Crystal  Symmetry  Case  Method  Ionization energy [eV]
MgZn5O6 (1 0 0) surface  C2/m  19.1 Å film  HSE06  5.85
TiVO4  Imm2  (010) surface, 5.6 Å film  HSEsol  6.14
Cu2MoSe4  I-42m  two-dimensional structure, 4 layers  HSE06  5.86
Ag2TeI6  P-31m  two-dimensional structure, 4 layers  PBEsol+D3  5.57